When In3Ga2As4Sb in R3m, no. 160 is calculated with rSCAN (remark: doubtful: it includes the strain energy of another functional's geometry), the enthalpy of formation is -0.32 eV per atom.

We ran SevenNet-l3i5 (machine-learned potential) on Al3Ga2N4As in R3m, no. 160 (remark: doubtful: it relaxed to a cell whose proportions differ from the given one's by over 8%) and found that its lowest zone-center optical phonon frequency (negative if imaginary) is 50.79 cm-1.